DFT results

compound	space group	method	mean refractive index change per unit pressure [10⁻³ per GPa]	highest photoelastic stress coefficient [per TPa]	largest longitudinal-mode acousto-optic figure of merit [10⁻¹⁵ s³/kg]	max. Brillouin FOM (n⁷p²/ρv) [10⁻⁹ m² s/kg]
Hg2AsP2Br	C2/c, No. 15	r2SCAN+rVV10	5.02	53.09	195.03	907